First-principles data

RPBE//rev-vdW-DF2 predicts that F-precovered Mo(110) (10.7 F per nm²) with adsorbed (CH3)3CNH2 (1.12 nm² surface supercell) (remark: the same calculation in rev-vdW-DF2 missed its lab check on clean surfaces; the layer rearranges into a higher form than its reference, and a lower one may exist; the layer has a lower arrangement that the search missed) has an adsorption energy (negative if bound) of -0.59 eV and a change in adsorption energy from the clean surface (positive if weaker) of -0.23 eV.